Calculated properties

According to HSE06 on r2SCAN geometries, an In atom (bonded to 5 O; to 6 O without the defect; 2.51 Å from the defect) at an O vacancy (charge +2; the missing O was bonded to 4 In and 1 Zn; nearest metals Zn at 2.3 Å, In at 2.4 Å, In at 2.4 Å, In at 2.5 Å and In at 2.8 Å) in amorphous In-Zn oxide (In:Zn = 2:1) (remark: such values missed their lab check, which had only other elements; a learned potential made the glass; includes a lasting rearrangement of the glass) has a ¹¹⁵In NMR quadrupolar coupling parameter C_Q of -314 MHz.